{"formula": "Ag1 La1 O2", "sg": "R3̄m, #166", "xc": "r2SCAN meta-GGA", "EFG tensor eigenvalue Vzz for Ag [×10²¹ V/m²]": -22.0, "ηQ(Ag)": 0.00, "EFG tensor eigenvalue Vzz for La [×10²¹ V/m²]": 24.8, "ηQ(La)": 0.00, "magnitude of the La quadrupole coupling constant [MHz]": 123, "highest NQR transition frequency for La [MHz]": 26.4}
{"formula": "Al3 Hf2 Mn1", "sg": "P6₃/mmc, #194", "xc": "r2SCAN meta-GGA", "EFG tensor eigenvalue Vzz for Hf [×10²¹ V/m²]": -2.06, "ηQ(Hf)": 0.95, "magnitude of the Hf quadrupole coupling constant [MHz]": 168, "highest NQR transition frequency for Hf [MHz]": 32.5, "EFG tensor eigenvalue Vzz for Mn [×10²¹ V/m²]": 0.90, "ηQ(Mn)": 0.97}
{"formula": "Y2Pd3ZnGe4", "sg": "P-4m2", "xc": "r2SCAN meta-GGA", "EFG tensor eigenvalue Vzz for Y [×10²¹ V/m²]": 4.81, "ηQ(Y)": 0.02, "EFG tensor eigenvalue Vzz for Zn [×10²¹ V/m²]": -1.39, "ηQ(Zn)": 0.00, "magnitude of the Zn quadrupole coupling constant [MHz]": 4.11, "highest NQR transition frequency for Zn [MHz]": 1.23}
{"formula": "O6 U1 Y2", "sg": "Immm, #71", "xc": "r2SCAN meta-GGA", "EFG tensor eigenvalue Vzz for Y [×10²¹ V/m²]": 1.28, "ηQ(Y)": 0.09, "EFG tensor eigenvalue Vzz for U [×10²¹ V/m²]": -9.70, "ηQ(U)": 0.79}